First-principles data

CuPt-type In₀.₅Ga₀.₅As, +1.2% biaxial strain in the (0001) plane
functional: PET-OMat-S (machine-learned potential)
energy relative to the unstrained cell: 2.719 meV/atom
mean in-plane stress, positive in tension: 1.328 GPa

ordered Cd₀.₅Zn₀.₅S₀.₅Se₀.₅ in P3m1, #156, -0.8% uniaxial strain along [0001]
functional: r²SCAN
energy relative to the unstrained cell: 0.493 meV/atom
uniaxial stress, positive in tension: -0.757 GPa